Formula; Space group; System; Theory; Remark; Result
Mg2CuHg3O6; #12; -; PBEsol; -; lowest zone-center optical phonon frequency (negative if imaginary) -33.98 cm⁻¹
trigonal Se; P3121; +4.5% shear strain between [11-20] and [0001]; HSE06+D3; -; effective mass of electrons 0.35 m_0
TaNi6Sb; #123; -; optB86b-vdW; doubtful: it includes the strain energy of another functional's geometry; E_form -0.25 eV per atom
wolframite-type NiMoO4; #13; -; HSE06; -; "lattice constant a 4.606 Å; cell parameter along the b axis 5.687 Å; cell length c 4.856 Å; theoretical density 5.709 g/cm^3; mean distance to the closest neighbouring atom 1.850 Å; ∠(a, c) of the conventional cell 90.71 deg"